First-principles data

monoclinic Cd1 Ga4 P4 Se1 [Cm] by DFT (PBEsol) (remark: doubtful: it relaxed to a cell whose proportions differ from the given one's by over 8%) -> calculated Eg 1.2 eV
orthorhombic Al1 Cu2 Ga5 La2 [Amm2], -2.4% uniaxial strain along [001] by DFT (PBEsol) -> calculated Eg 0.0 eV
cubic Cu3 W1 [Fm-3m], -3.6% biaxial strain in the (001) plane by HSE06 hybrid DFT -> calculated Eg 0.0 eV
delafossite YCuO2 [R-3m] by OFR2 -> calculated Eg 2.7 eV [lab value: YCuO2 (phase not stated): optical gap = 3.5 eV]